We ran r2SCAN on hexagonal intermetallic V3Zn4 (P6/mmm) and found that its V/N is 14.2 A^3/atom.